tetragonal SrRuP (P4/nmm, no. 129); HSEsol; electronic DOS in a window of about ±0.4 eV centered on the Fermi energy: 0.397 states/eV per atom
trigonal PbMn<sub>2</sub>O<sub>6</sub> (P-31m, no. 162); PBEsol (remark: not the ground state); electronic DOS in a window of about ±0.2 eV centered on the Fermi energy: 0.410 states/eV per atom; spin polarization P close to the Fermi level: 60.63 %; Hill shear modulus: 69.69 GPa; Hill Young's modulus E<sub>H</sub>: 170.4 GPa; elastic constant C<sub>11</sub>: 283.8 GPa; elastic constant C<sub>12</sub>: 101.1 GPa
trigonal CaBi<sub>2</sub>O<sub>6</sub> (P-31m, no. 162), lanthanum atom occupying a calcium lattice site (LaCa), 1 in 6; r2SCAN; a-axis lattice constant: 5.567 Å; unit cell dimension c: 5.026 Å; average nearest-neighbor distance at the 6-coordinate dopant site: 2.447 Å; ΔV<sub>atom</sub>/V<sub>atom</sub>: 1.740 %
tetragonal Hf<sub>3</sub>Si<sub>2</sub> (P4/mbm, no. 127), magnesium atom occupying a hafnium lattice site (MgHf) (4-fold site), 1 in 24; PET-OMAD-S (machine-learned potential); substitution energy: 1.0 eV